Calculated properties

## La2AgGa3 in P3m1
r²SCAN results
number of electrons in occupied 4s states per Ga atom: 1.1
Ga 4s-band center vs. EF (occupied states): -6.34 eV
number of electrons in occupied 4p states per Ga atom: 2.1
Ga 4p-band center vs. EF (occupied states): -2.15 eV

## Au4GaSn5 in Immm
r²SCAN results
number of electrons in occupied 5d states per Au atom: 9.6
Au 5d-band center vs. EF (occupied states): -5.21 eV
number of electrons in occupied 4s states per Ga atom: 1.6
Ga 4s-band center vs. EF (occupied states): -5.73 eV
number of electrons in occupied 4p states per Ga atom: 1.8
Ga 4p-band center vs. EF (occupied states): -3.75 eV

## C11H11ClN2O4 in P21
r²SCAN+rVV10 results
number of electrons in occupied 2p states per C atom: 2.6
carbon 2p band centre (filled states only, valence band top at zero): -5.26 eV
number of electrons in occupied 1s states per H atom: 0.6
hydrogen 1s band centre (filled states only, valence band top at zero): -6.36 eV
number of electrons in occupied 2p states per O atom: 4.6
oxygen 2p band centre (filled states only, valence band top at zero): -3.40 eV

## ScMg5Ga6 in Immm
r²SCAN results
number of electrons in occupied 3d states per Sc atom: 2.1
Sc 3d-band center vs. EF (occupied states): -1.86 eV
number of electrons in occupied 4s states per Ga atom: 1.4
Ga 4s-band center vs. EF (occupied states): -6.15 eV
number of electrons in occupied 4p states per Ga atom: 2.7
Ga 4p-band center vs. EF (occupied states): -2.99 eV

## monoclinic K₃LaEr₂Se₆ in C2/m
r²SCAN+rVV10 results
number of electrons in occupied 4p states per Se atom: 4.9
selenium 4p band centre (filled states only, valence band top at zero): -1.42 eV

## orthorhombic ordered LaGe₀.₅Si₀.₅ in Amm2
r²SCAN results
number of electrons in occupied 5d states per La atom: 2.2
La 5d-band center vs. EF (occupied states): -1.91 eV
number of electrons in occupied 4f states per La atom: 0.1
La 4f-band center vs. EF (occupied states): -1.53 eV
number of electrons in occupied 4s states per Ge atom: 1.3
Ge 4s-band center vs. EF (occupied states): -8.36 eV

## Cs2Ga2O(BO3)2 in P21/c
r²SCAN results
number of electrons in occupied 2p states per B atom: 1.1
boron 2p band centre (filled states only, valence band top at zero): -4.07 eV
number of electrons in occupied 2p states per O atom: 5.0
oxygen 2p band centre (filled states only, valence band top at zero): -2.22 eV

## monoclinic LaPdAl₁₁ in C2/m
r²SCAN results
number of electrons in occupied 5d states per La atom: 2.4
La 5d-band center vs. EF (occupied states): -2.74 eV
number of electrons in occupied 4f states per La atom: 0.2
La 4f-band center vs. EF (occupied states): -1.14 eV
number of electrons in occupied 4d states per Pd atom: 9.3
Pd 4d-band center vs. EF (occupied states): -4.62 eV

## monoclinic NaSr₂AlP₃ in C2/m
r²SCAN results
number of electrons in occupied 3p states per Al atom: 1.9
number of electrons in occupied 3p states per P atom: 4.5
phosphorus 3p band centre (filled states only, valence band top at zero): -2.30 eV

## cubic NiIrCuGa in F4̄3m
r²SCAN results
number of electrons in occupied 3d states per Ni atom: 8.9
Ni 3d-band center vs. EF (occupied states): -1.60 eV
number of electrons in occupied 5d states per Ir atom: 8.2
Ir 5d-band center vs. EF (occupied states): -2.87 eV
number of electrons in occupied 3d states per Cu atom: 9.7
Cu 3d-band center vs. EF (occupied states): -2.78 eV

## triclinic Ni₇RhPt₂ in P1̄
r²SCAN results
number of electrons in occupied 3d states per Ni atom: 8.8
Ni 3d-band center vs. EF (occupied states): -2.17 eV
number of electrons in occupied 4d states per Rh atom: 8.3
Rh 4d-band center vs. EF (occupied states): -3.01 eV
number of electrons in occupied 5d states per Pt atom: 9.0
Pt 5d-band center vs. EF (occupied states): -4.05 eV

## C13H17NO4 in P-1
r²SCAN+rVV10 results
number of electrons in occupied 2p states per C atom: 2.7
carbon 2p band centre (filled states only, valence band top at zero): -4.56 eV
number of electrons in occupied 1s states per H atom: 0.7
hydrogen 1s band centre (filled states only, valence band top at zero): -5.06 eV
number of electrons in occupied 2p states per O atom: 4.4
oxygen 2p band centre (filled states only, valence band top at zero): -3.66 eV